As1 B6 N3 P2 (P31m, no. 157) was studied in DFT (PBEsol) (remark: doubtful: it includes the strain energy of another functional's geometry), where its energy of mixing from B2NP and B2NAs in the P3m1 structure equals -1.043 meV/atom.